Within ωB97M-V/SMD//B3LYP-D4, the first transition state in the aqueous oxidation of the Si-Si bond of SiH(OH)-SiH2 in the ring SiH(OH)(SiH2)3 (a cluster model of amorphous silicon) by H2O2 (3 further explicit waters, etchant at 1 mol/L, multistep oxidation; at this point: Si-O forms and H transfer) is found to have a Si-Si Wiberg bond order (bond to the leaving group) of 0.90, a charge of the central Si in Knizia's intrinsic atomic orbital scheme of 0.81 e, an IAO charge on the leaving Si of 0.13 e and a Wiberg bond order of the Si–O bond being formed of 0.35.

the first transition structure for aqueous F⁻ scission of the Si-Si bond of the silicon cluster model Si(SiH3)F2-SiH3 (2 further explicit waters, etchant at 1 mol/L, associative path; at this point: Si-F forms) was studied in ωB97M-V/SMD//B3LYP-D4, where its Si-Si Wiberg bond order (bond to the leaving group) equals 0.90, its charge of the central Si in Knizia's intrinsic atomic orbital scheme equals 1.20 e, its IAO charge on the leaving Si equals 0.29 e and its Wiberg bond order of the Si–F bond being formed equals 0.14.

the second transition state in the aqueous cleavage of the Si-Si bond of Si(OH)3-SiF3 (a cluster model of silicon) by HF (3 further explicit waters, etchant at 1 mol/L, associative path; at this point: Si-Si breaks) was studied in ωB97M-V/SMD//B3LYP-D4, where its Si-Si Wiberg bond order (bond to the leaving group) equals 0.36, its charge of the central Si in Knizia's intrinsic atomic orbital scheme equals 1.83 e and its IAO charge on the leaving Si equals 1.17 e.

the first transition state in the aqueous cleavage of the Si-Si bond of Si(OH)3-Si(SiH3)2GeH3 (a cluster model of SiGe) by water (3 further explicit waters, in pure water, associative path; at this point: Si-O forms) was studied in ωB97M-V/SMD//B3LYP-D4, where its Si-Si Wiberg bond order (bond to the leaving group) equals 0.86, its charge of the central Si in Knizia's intrinsic atomic orbital scheme equals 1.56 e, its IAO charge on the leaving Si equals -0.22 e and its Wiberg bond order of the Si–O bond being formed equals 0.21.

Within ωB97M-V/SMD//B3LYP-D4, the intermediate in the aqueous oxidation of the Si-Si bond of SiF3-SiH2OH (a cluster model of silicon) by HO2⁻ (3 further explicit waters, etchant at 1 mol/L, multistep oxidation; at this point: adduct) is found to have a Si-Si Wiberg bond order (bond to the leaving group) of 0.83, a charge of the central Si in Knizia's intrinsic atomic orbital scheme of 1.62 e, an IAO charge on the leaving Si of 0.72 e and a Wiberg index of the Si–O bond just formed of 0.55.

the intermediate in the aqueous cleavage of the Si-Si bond of SiH(SiH3)F-SiH3 (a cluster model of silicon) by acid hydrolysis with H3O⁺ (3 further explicit waters, etchant at 1 mol/L, associative path; at this point: adduct) was studied in ωB97M-V/SMD//B3LYP-D4, where its Si-Si Wiberg bond order (bond to the leaving group) equals 0.98, its charge of the central Si in Knizia's intrinsic atomic orbital scheme equals 0.69 e, its IAO charge on the leaving Si equals 0.38 e and its Wiberg index of the Si–O bond just formed equals 0.20.

the fourth transition state in the aqueous cleavage of the Si-Si bond of SiH2(NH2)-SiH3 (a cluster model of silicon-rich nitride) by F⁻ (3 further explicit waters, etchant at 1 mol/L, associative path; at this point: Si-Si breaks) was studied in ωB97M-V/SMD//B3LYP-D4, where its Si-Si Wiberg bond order (bond to the leaving group) equals 0.31, its charge of the central Si in Knizia's intrinsic atomic orbital scheme equals 1.22 e and its IAO charge on the leaving Si equals -0.21 e.

Within ωB97M-V/SMD//B3LYP-D4, the second transition state in the aqueous cleavage of the Si-Si bond of SiF3-SiH2F (a cluster model of silicon) by water (3 further explicit waters, in pure water, associative path; at this point: Si-Si breaks and 3 H transfers) is found to have a Si-Si Wiberg bond order (bond to the leaving group) of 0.18, a charge of the central Si in Knizia's intrinsic atomic orbital scheme of 2.06 e and an IAO charge on the leaving Si of 0.27 e.

Within ωB97M-V/SMD//B3LYP-D4, the first intermediate in the aqueous cleavage of the Si-Si bond of SiH2F-SiH3 (a cluster model of silicon) by HF2⁻ with NH4⁺ (3 further explicit waters, etchant at 1 mol/L, its parts already together, associative path; at this point: adduct) is found to have a Si-Si Wiberg bond order (bond to the leaving group) of 0.96, a charge of the central Si in Knizia's intrinsic atomic orbital scheme of 0.93 e and an IAO charge on the leaving Si of 0.33 e.